amorphous Sc0.6La0.4O1.5 on GaN
functional: r2SCAN with hybrid band edges
remark: a learned potential made the glass
hole barrier: 0.742 eV

crystalline Hf3TaN4/a-HfO2 stack, interfacial oxygen 4.5 nm⁻²
functional: r2SCAN with HSE06 band edges
remark: a learned potential made the glass; doubtful
hole barrier: 3.948 eV

crystalline Os3Au/a-ZrO2 stack, interfacial oxygen 4.5 nm⁻²
functional: r2SCAN with HSE06 band edges
remark: a learned potential made the glass; doubtful
hole barrier: 2.659 eV

a-AlPrO3 gate dielectric on GaN
functional: r2SCAN with hybrid band edges
remark: a learned potential made the glass; 4f levels left out
hole barrier: 0.886 eV